F4Rh in Fdd2, orthorhombic, at 300 K by r²SCAN -> phonon thermal conductivity (κph) 4.9 W/(m·K), isotopically pure lattice thermal conductivity 4.9 W/(m·K), polycrystalline lattice thermal conductivity (100 nm grain size) 3.3 W/(m·K), lattice thermal diffusivity 1.9 mm²/s, isochoric volumetric heat capacity 2.64 MJ/(m³ K), heat-capacity-weighted anharmonic phonon linewidth as a percentage of frequency 2.2
CN2O2Yb2 in P-3m1, trigonal, at 600 K by r²SCAN -> κL along a 4.4 W/(m·K), κ_lat (b axis) 4.4 W/(m·K), LTC along the c-axis 2.5 W/(m·K)